## AuSbSnTe3 (P21/m)
r²SCAN results
remark: doubtful: it includes the strain energy of another functional's geometry
formation energy from the elements: -0.1 eV atom⁻¹

## lithium platinum oxide Li4PtO4 (I4/m)
HSE06 results
remark: doubtful: it relaxed to a cell whose proportions differ from the given one's by over 8%
formation energy from the elements: -1.4 eV atom⁻¹

## intermetallic Sr2Pd4CuGa3 (P-4m2)
SevenNet-0 (machine-learned potential) results
formation energy from the elements: -0.6 eV atom⁻¹

## palladium platinum germanide PdPtGe (P3m1)
SevenNet-l3i5 (machine-learned potential) results
remark: doubtful: it relaxed to a cell whose proportions differ from the given one's by over 8%
formation energy from the elements: -0.4 eV atom⁻¹

## TaNbVW (F-43m)
PBEsol results
formation energy from the elements: 0.0 eV atom⁻¹

## F2O6P2Te (P-3)
r²SCAN+D3(BJ) results
formation energy from the elements: -2.1 eV atom⁻¹

## potassium strontium zinc sulfide K2SrZn2S4 (C2/m)
vdW-DF-cx results
remark: doubtful: it includes the strain energy of another functional's geometry
formation energy from the elements: -1.3 eV atom⁻¹

## As4SSc5 (Immm)
r²SCAN results
formation energy from the elements: -1.7 eV atom⁻¹